Computed values

We ran r²SCAN+rVV10 with HSE06 band edges on selenium on the arsenic site in K3AlAs2 in P-1 (crystallographic site 2i, (x, y, z) = (0.13, 0.91, 0.54)) and found that its (+/0) defect level above the top of the valence band is 1.12 eV and its donor ionization energy (+/0) is 0.03 eV.